Computed values

- V3Si5Ge in C2: r2SCAN calculated band gap 0.00 eV
- I1 P1 Pb1 Zr1 in R3m, No. 160: HSE06 calculated band gap 0.00 eV
- Ga1 Ru4 Y4 in C2/m, No. 12, on the lattice of Y4Co4Ga: HSE06 (remark: doubtful: it relaxed to a cell whose proportions differ from the given one's by over 8%) calculated band gap 0.00 eV
- AZTS in Ama2, No. 40: PBE0 calculated band gap 1.83 eV
- Co3 Mn1 in P6₃/mmc, No. 194: PBEsol calculated band gap 0.00 eV
- F3 Kr1 in P2₁/c, No. 14: HSE06+D3(BJ) calculated band gap 4.90 eV
- Al5 As3 Se3 in Pmm2, No. 25, at 1.5 GPa: DD-r²SCANH calculated band gap 2.29 eV
- C₆H₁₀Cl₄N₄Sn in P1̄, No. 2: HISS calculated band gap 2.75 eV
- O6 Pb1 Pd1 Pt2 in Cmmm, No. 65: WC calculated band gap 0.00 eV
- Ni4 Pd1 Ti1 in F4̄3m, No. 216, -1.2% uniaxial strain along [001]: WC calculated band gap 0.00 eV
- C₁₄H₁₆Cl₂N₂O₆ in P1̄, No. 2, +2.4% biaxial strain in the (100) plane: rVV10 calculated band gap 1.31 eV
- C₂₆H₁₀N₄ in P1̄, No. 2: HSE06+D3(BJ) (remark: doubtful: differences from other cells or methods may come from unequal k-meshes, smearings or other settings) calculated band gap 0.99 eV